First-principles data

* LiAg<sub>4</sub>Cu [Amm2, orthorhombic]: PET-MAD-S 1.6 (machine-learned potential) formation energy from the elements 0.01 eV/atom
* Li<sub>2</sub>BaSiSSe<sub>3</sub> [Cm, monoclinic]: DFT-r2SCAN formation energy from the elements -1.46 eV/atom
* Zr<sub>3</sub>C<sub>2</sub>N [P-3m1, trigonal]: DFT-r2SCAN formation energy from the elements -1.41 eV/atom
* BaAu<sub>2</sub>GaSi [P4/nmm, tetragonal]: r2SCAN+SOC (remark: doubtful: it includes the strain energy of another functional's geometry) formation energy from the elements -0.58 eV/atom
* Sn<sub>2</sub>SiGe<sub>3</sub> [I-4m2, tetragonal]: DFT-PBEsol formation energy from the elements 0.06 eV/atom
* MnFe<sub>2</sub>Ni [I4/mmm, tetragonal]: DFT-r2SCAN (remark: doubtful: it includes the strain energy of another functional's geometry) formation energy from the elements 0.15 eV/atom
* Ag<sub>2</sub>SiS<sub>3</sub> [Cmc2<sub>1</sub>, orthorhombic]: PET-OMat-S (machine-learned potential) formation energy from the elements -0.38 eV/atom
* La<sub>2</sub>AsSb [P6<sub>3</sub>/mmc, hexagonal]: r2SCAN+rVV10 formation energy from the elements -1.59 eV/atom
* Sc<sub>2</sub>GaAl<sub>2</sub>N<sub>5</sub> [R-3m, rhombohedral]: optB88-vdW (remark: doubtful: it includes the strain energy of another functional's geometry) formation energy from the elements -1.40 eV/atom
* VIn<sub>3</sub>Ga [R-3m, rhombohedral]: DFT-PBEsol formation energy from the elements 0.05 eV/atom
* Sr<sub>2</sub>Pt<sub>2</sub>Al<sub>3</sub>GaSi<sub>2</sub> [C2, monoclinic]: DFT-PBEsol formation energy from the elements -0.75 eV/atom
* TlKS [Pnma, orthorhombic]: WC (remark: doubtful: it includes the strain energy of another functional's geometry) formation energy from the elements -0.71 eV/atom
* Ca8Rh [Fm-3m]: DFT (LDA) (remark: doubtful: it includes the strain energy of another functional's geometry) formation energy from the elements -0.11 eV/atom
* Al<sub>7</sub>P<sub>3</sub>As<sub>4</sub> [Cm, monoclinic]: DFT-HSE06 formation energy from the elements -0.67 eV/atom
* Cd<sub>4</sub>HgS<sub>4</sub>Se [Imm2, orthorhombic]: DFT-r2SCAN formation energy from the elements -0.70 eV/atom
* Co<sub>2</sub>Cu<sub>5</sub>Al [Pmm2, orthorhombic]: DFT-PBEsol formation energy from the elements 0.01 eV/atom
* Co<sub>2</sub>Pt<sub>3</sub>Ni [P-3m1, trigonal]: DFT-r2SCAN formation energy from the elements -0.10 eV/atom
* HgMgTe<sub>2</sub> [R3m, rhombohedral]: DFT-PBEsol formation energy from the elements -0.47 eV/atom
* Co14AgRh [Cm]: DFT-r2SCAN formation energy from the elements 0.10 eV/atom
* Sr<sub>2</sub>Ni<sub>2</sub>SnGe<sub>3</sub> [Cm, monoclinic]: DFT-PBEsol formation energy from the elements -0.55 eV/atom
* NbPdSi [P-62m, hexagonal]: mBEEF (remark: doubtful: it includes the strain energy of another functional's geometry) formation energy from the elements -0.65 eV/atom
* Ti2W [I4/mmm]: r2SCAN+SOC formation energy from the elements 0.07 eV/atom
* BaSr<sub>2</sub>Al<sub>2</sub>SnO<sub>9</sub> [P-3m1, trigonal]: DFT (LDA) (remark: doubtful: it includes the strain energy of another functional's geometry) formation energy from the elements -2.80 eV/atom
* Rh<sub>2</sub>Al<sub>5</sub> [P6<sub>3</sub>/mmc, hexagonal]: mBEEF formation energy from the elements -0.88 eV/atom